Simulation summary

At the B3LYP-D4/C-PCM level, the aqueous cleavage of the Ge-Si bond of Ge(OSiH3)2(SiH3)-SiH3 (a cluster model of SiGe under its native oxide) by water (3 further explicit waters, in pure water, direct path with no adduct) (remark: this method missed its lab check; ωB97M-V's barriers for Ge and SiGe are far above those from measured etch rates) shows a free-energy increase ΔG at 25 °C between the two states identified by ωB97M-V as setting the barrier of 170.8 kJ mol⁻¹.

At the rev-vdW-DF2 level, the reaction CN* → C* + N* on Si-terminated CoSi2(111) precovered with 16.1 Si per nm² (surface cell area 1.12 nm²) (remark: the saddle has no imaginary mode on a rigid slab; the surface itself rearranges) shows a C-N bond length in the transition state (breaking bond) of 2.05 Å, a net Bader charge of the adsorbate at the transition state of -3.90 e and a zero-point energy contribution to the forward activation barrier of -0.04 eV.

According to B2GP-PLYP-D3(BJ)//ωB97X-D3(BJ), the gas-phase ion-pair formation e⁻ + PtOF2 → PtOF⁺ + F⁻ + e⁻ (remark: not checked against measurements; spin-contaminated) has a thermodynamic threshold (T = 0 K) of 10.39 eV.

At the RPBE//rev-vdW-DF2 level, C₂H₅ adsorbed on CoAl(110) exposing both Al and Co atoms (remark: the same calculation in rev-vdW-DF2 missed its lab check) shows a formation energy w.r.t. CH₄(g) + H₂(g) of 1.75 eV.

At the DD-PBE0 level, oxygen interstitial defect in a-In-Ga-O, In/Ga = 1/2 (peroxide-type site, coordination in charge state 0: O_a (Ga 1.95 Å, In 2.36 Å), O_b (Ga 1.91 Å, In 2.17 Å), Fermi level: CBM, reference: ½O₂) (remark: a learned potential made the glass; not checked against measurements, and a related check on crystals missed; a single hole may be bound too weakly; one site in one model; includes a lasting rearrangement of the glass) shows a formation energy of the defect in the -1 charge state of -0.31 eV.

According to PBEsol ΔSCF on r2SCAN+rVV10 geometries, a bare Cu₂O (111) substrate (remark: its lab check passed, but had no case like this; another termination may be more stable; the surface is metastable, as it has a lower form; its calibration, in a metal, may not carry over) has a Cu 2p3/2 core-electron binding energy (CEBE) in the slab interior at ~4 Å depth, referred to vacuum and anchored to one measured line of 937.40 eV.

According to LAK with a full core hole on r2SCAN geometries, an O atom (neighbours Ga at 1.83 Å (which has 4 O), Ga at 1.92 Å (4 O), In at 2.28 Å (4 O); 2.8 Å from the defect) at an O vacancy (charge 0; the missing O was bonded to 2 In and 2 Ga; nearest metals In at 1.6 Å, Ga at 2.0 Å, Ga at 2.4 Å, In at 2.6 Å and Zn at 2.9 Å) in amorphous InGaZnO₄ (broadened by 1 eV, energy scale aligned to the experimental peak of ZnO) (remark: such values missed their lab check; a learned potential made the glass) has an O K-edge absorption onset at a cross section of 0.25 Mb of 531.15 eV, a center of gravity of the O K-edge absorption from 528 to 548 eV of 538.59 eV, a location of the 1st of 3 maxima in the O K-edge absorption cross-section of 533.3 eV, an energy position of oxygen K-edge XANES peak 2 of 3 of 536.8 eV and an oxygen K-edge NEXAFS peak position (3rd peak out of 3) of 540.9 eV.

According to optB88-vdW//rev-vdW-DF2, RhCl₂* → RhCl* + Cl* on Rh(211) precovered with 3.7 Cl/nm² (surface cell area 1.07 nm²) (remark: this method puts whole depositions too far uphill) has a ΔEr (each adsorbed species calculated separately) of 0.02 eV.

At the ωB97M-V//ωB97X-D3(BJ) level, the gas-phase dissociation SnMeCl3⁺ → SnMeCl2⁺ + Cl (remark: not checked against measurements) shows a reaction energy for dissociation at 0 K of 1.11 eV.

According to r2SCAN+rVV10, the (010) 180° domain wall in orthorhombic Pca21 ZrO₂ (with the tetragonal pattern reversed and the polar layers shifted by half a cell, at +2% biaxial strain across the polar axis) (remark: not checked against measurements) has a domain wall formation energy (DWE) of 250.6 mJ/m², an energy barrier for collective wall migration by one step (O remains in its cation tetrahedron) of 287.8 mJ/m², a ΔP across the domain wall with O confined to its cation tetrahedron of 91.0 μC/cm² and a wall-normal expansion of 3 pm.

At the rev-vdW-DF2 level, CH₂NH adsorbed at the Ru/Si-terminated (110) face of CsCl-type RuSi shows a ZPE change on adsorption of 0.08 eV, a net Bader charge of the adsorbate of -0.85 e, a ΔΦ upon adsorption (1 adsorbate per 0.97 nm²) of -0.48 eV and an upper end of the adsorbate's harmonic vibrational spectrum of 3286 1/cm.

According to r2SCAN, Zn at the (11-21)[1-100] symmetric tilt grain boundary in hcp Ru (substituting on the most compressed Ru site, one solute atom per 0.84 nm²) (remark: this method missed its lab check) has an E_seg vs. substitutional solute in bulk Ru (E_seg < 0: segregation favored) of -0.25 eV.

At the ωB97M-V/SMD//B3LYP-D4 with no outer waters level, the [VF₂(H₂O)₄] species in an aqueous medium (S = 3/2 state in an octahedral environment) shows a V–F Wiberg bond index of 0.34, a lowest V–OH2 Wiberg bond index of 0.20 and a highest WBI among the V–H2O bonds of 0.22.

According to RPBE on rescaled r2SCAN geometries, an additional O atom in a-TiSi (averaged over cells, excluding ZPE) (remark: not checked against measurements; a site's energy may be too low, if the glass itself settled; a most stable site has a host atom moved to another place, and a lower one may have been missed; a learned potential made the glass) has an energy of solution per solute atom at the most favorable site with respect to gas-phase triplet O₂ of -3.35 eV.

According to r2SCAN+rVV10 on rescaled r2SCAN geometries, C migration by the interstitial mechanism in ZrN (Fm-3m) (at rest C takes a site of N and pushes that atom out) (remark: not checked against measurements) has a migration energy for three-dimensional diffusion excluding zero-point energy of 2.21 eV and an activation energy for three-dimensional migration including r2SCAN zero-point energy of 2.19 eV.

At the r2SCAN level, Zr on Si's site in beta-Si3N4 (P63/m) (net spin 1 μB at charge -1 and 0 μB at charge -2) (remark: such energies were too low in their lab check) shows a vertical defect-to-conduction-band transition energy, initial charge -2 of 1.96 eV and an Eem^vert (h⁺ capture, initial q = -2) of 3.03 eV.